## ZnCdTe2 (P3m1), (11-20) slab, t_film = 4.4 Å
LDA results
remark: doubtful: it includes the strain energy of another functional's geometry
surface energy per unit area: 0.3 J/m²

## Cu (Fm-3m), (111) slab, t_film = 4.2 Å
RPBE results
remark: doubtful: it includes the strain energy of another functional's geometry
surface energy per unit area: 1.0 J/m²
experiment: Cu (Fm-3m): mean surface energy 1.65 J/m² (solid-vapour)

## Al2BN3 (Cmc21), (100) slab, t_film = 8.9 Å
MACE-MPA-0 (machine-learned potential) results
surface energy per unit area: 2.4 J/m²

## NiAs2 (Fm-3m), (311) slab, t_film = 8.8 Å
PET-OMat-S (machine-learned potential) results
surface energy per unit area: 0.7 J/m²

## orthorhombic PtSi, (001) slab, t_film = 12.0 Å
PET-OMat-S (machine-learned potential) results
surface energy per unit area: 1.4 J/m²

## Na3Li3Sb2 (P3m1), (11-20) surface, 7.6 Å film
MACE-MPA-0 (machine-learned potential) results
surface energy per unit area: 0.4 J/m²

## InGaZnO4 (R3m), (11-20) surface, 6.6 Å film
r²SCAN results
surface energy per unit area: 1.2 J/m²

## Y2C electride, (11-20) slab, t_film = 7.2 Å
r²SCAN results
remark: doubtful: it includes the strain energy of another functional's geometry
surface energy per unit area: 1.4 J/m²

## Mg2ZnO3 (P-3m1), (10-10) surface, 10.4 Å film
PET-OMAD-S+D3(BJ) (machine-learned potential) results
surface energy per unit area: 3.2 J/m²

## RuMoN2 (Pnnm), (100) slab, t_film = 9.9 Å
PET-MAD-S 1.6 (machine-learned potential) results
surface energy per unit area: 1.0 J/m²

## GeSiO4 (P21212), (010) slab, t_film = 7.0 Å
PBE results
surface energy per unit area: 1.1 J/m²

## BiLiO3 (R-3c), (11-20) slab, t_film = 5.5 Å
PBE results
surface energy per unit area: 0.9 J/m²

## Cu2Sb-type AlMnGe, (100) slab, t_film = 7.7 Å
SevenNet-0 (machine-learned potential) results
surface energy per unit area: 1.0 J/m²

## AlGa2As3 (P3m1), (11-20) slab, t_film = 6.1 Å
PET-MAD-S 1.6 (machine-learned potential) results
surface energy per unit area: 0.8 J/m²

## α-quartz GeO2 (P3221), (0001) surface, 5.7 Å film
rigid-ion Morse (force field) results
surface energy per unit area: 2.3 J/m²

## Co2Si-type Sr2Ge, (110) slab, t_film = 8.8 Å
PBE+D3(BJ) results
remark: doubtful: it includes the strain energy of another functional's geometry
surface energy per unit area: 0.9 J/m²

## Al5Mo (P6322), (10-10) slab, t_film = 12.7 Å
MACE-MPA-0 (machine-learned potential) results
surface energy per unit area: 1.9 J/m²

## SiO2 (I41/amd), (100) slab, t_film = 5.3 Å
PBEsol results
surface energy per unit area: 1.4 J/m²
experiment: SiO2 (amorphous): mean surface energy 0.26 J/m² (296 K, total surface energy, anhydrous, heat of solution)

## Al5P3N2 (R3m), (11-20) slab, t_film = 5.4 Å
r²SCAN results
remark: doubtful: it includes the strain energy of another functional's geometry
surface energy per unit area: 0.8 J/m²

## B2NP (R3m), (11-20) slab, t_film = 8.6 Å
LDA results
surface energy per unit area: 0.8 J/m²

## Si3GeC2 (Cc), (010) slab, t_film = 5.0 Å
PBEsol results
surface energy per unit area: 1.6 J/m²

## Nb2TaCN2 (Immm), (001) slab, t_film = 14.0 Å
PET-MAD-S 1.6 (machine-learned potential) results
surface energy per unit area: 1.8 J/m²

## CoCuSn2 (P-3m1), (11-20) surface, 6.0 Å film
MACE-MPA-0 (machine-learned potential) results
surface energy per unit area: 1.0 J/m²

## GaAl3O6 (R-3), (11-20) surface, 7.3 Å film
PET-MAD-S 1.6 (machine-learned potential) results
surface energy per unit area: 1.7 J/m²